Computed values

PBEsol gives rhombohedral ordered Hf1.5Zr0.5Mo0.5W0.5N3 (R3, no. 146) (+1.2% (0001) biaxial strain) a DOS within ~0.4 eV of E_F of 0.418 states/eV per atom, a total energy per atom referenced to zero strain of 5.326 meV per atom and a mean in-plane normal stress in the tension-positive convention of 6.193 GPa. WC predicts that tetragonal BaNi2PAs (P4mm, no. 99) (in the ferromagnetic phase) (remark: doubtful) has a DOS within ~0.4 eV of E_F of 0.676 states/eV per atom and an electron spin polarization in an energy window around E_F of -21.46 %. r2SCAN+D3(BJ) predicts that TiPt3SSe7 (Pm) (at 3 GPa) (remark: doubtful) has a DOS within ~0.4 eV of E_F of 0.205 states/eV per atom. PBE gives CoNi4Si10 (Immm) (+2% uniaxial strain along [001]) a DOS within ~0.4 eV of E_F of 0.240 states/eV per atom, a total energy per atom referenced to zero strain of 2.395 meV per atom and an applied uniaxial stress (σ > 0 for tension) of 3.121 GPa. RPBE gives Chevrel-phase Mo6PbS8 (+3% (0001) biaxial strain) (remark: doubtful) a DOS within ~0.4 eV of E_F of 0.510 states/eV per atom. LDA predicts that trigonal Zr4Fe6AlSb (P-3m1, no. 164) (NM calculation) has a DOS within ~0.4 eV of E_F of 1.372 states/eV per atom and an E − E_FM (reference started ferromagnetic) of 86.09 meV per Fe atom. PBE gives orthorhombic W2CoPtP2 (Pmn21, no. 31) a DOS within ~0.4 eV of E_F of 0.606 states/eV per atom. Experimentally, Ni (fcc, Fm-3m) has an ordered moment of 0.6 μB (for Ni, 0 K, neutron diffraction). LDA gives face-centered cubic Ni (in the ferromagnetic phase) a DOS within ~0.4 eV of E_F of 1.573 states/eV per atom, an electron spin polarization in an energy window around E_F of -62.27 % and a highest spin moment of any atom of 0.632 μ_B.